Calculated properties

Within HSE06, Ca₂AuCuP₂ [P6̄m2] (+0.5% (101̄0) biaxial strain) (remark: without LO-TO splitting) is found to have a highest-frequency Γ mode without LO–TO splitting of 284 cm⁻¹.